Calculated properties

- GaAl3P4 (space group P-43m), Li on Ga's site, an ordered alloy: DFT-r2SCAN (remark: this charge state isn't settled) nearest-neighbor Li-P distance (charge state 0) 2.41 Å, off-centre displacement of the Li atom at charge 0 0.05 Å